Calculated properties

DFT-r2SCAN gives a Li substitutional on Cu (Li_Cu) in Cu1 Sb2 Ti5 in No. 15 (1 in every 4 substituted) an electronic density of states near the Fermi level (within about 0.4 eV) of 1.065 states/eV per atom.
DFT-r2SCAN predicts that C1 N1 Ta4 in No. 12 has an electronic density of states near the Fermi level (within about 0.4 eV) of 0.361 states/eV per atom.
DFT-HSE06 predicts that a Mn substitutional on vanadium (Mn_V) (site 4 of 4) in Hf1 Mo3 V8 in No. 156 (1 in every 24 substituted) has an electronic density of states near the Fermi level (within about 0.4 eV) of 0.448 states/eV per atom.
DFT-r2SCAN predicts that a Cd substitutional on Mn (Cd_Mn) (next to 4 Nb and 4 Ti) in Mn4 Nb1 Ti3 in No. 47 (Cd doping level: 12.5%) has an electronic density of states near the Fermi level (within about 0.4 eV) of 0.722 states/eV per atom, a spin polarization P close to the Fermi level of -45.26 % and a maximum spin magnetic moment on a single atom of 1.425 Bohr magnetons.
MS1 gives Al2 N3 Ti5 in No. 166 an electronic density of states near the Fermi level (within about 0.4 eV) of 0.427 states/eV per atom.
PBEsol+U+SOC predicts that a Ta substitutional on Cm (Ta_Cm) in CmO₂ in No. 225 (1 in every 8 substituted) (remark: doubtful) has an electronic density of states near the Fermi level (within about 0.4 eV) of 0.456 states/eV per atom.
r²SCAN+SOC predicts that a Br substitutional on Te (Br_Te) in Au1 Ir2 Te4 in No. 227 (1 in every 32 substituted) has an electronic density of states near the Fermi level (within about 0.4 eV) of 0.300 states/eV per atom.
WC gives Zr2Cu2P3 in P-1 an electronic density of states near the Fermi level (within about 0.4 eV) of 0.369 states/eV per atom.
DFT-HSE06 gives the neutral O interstitial (Oᵢ) in Co1 Ge1 La1 N1 in No. 129 (32 atoms per supercell) an electronic density of states near the Fermi level (within about 0.4 eV) of 0.274 states/eV per atom.
DFT-PBEsol predicts that Ga3 Rh4 Sn1 Sr2 in No. 115 has an electronic density of states near the Fermi level (within about 0.4 eV) of 0.461 states/eV per atom.
DFT-HSE06 predicts that a neutral Cu antisite on the N site (Cu_N) in C2 Cu1 N1 Zr4 in No. 166 (32 atoms per supercell) has an electronic density of states near the Fermi level (within about 0.4 eV) of 0.335 states/eV per atom.
DFT-r2SCAN predicts that a neutral Zr antisite on the Sb site (Zr_Sb) (9-fold site) in Ga1 Sb3 Zr2 in No. 115 (24 atoms per supercell) has an electronic density of states near the Fermi level (within about 0.4 eV) of 0.493 states/eV per atom.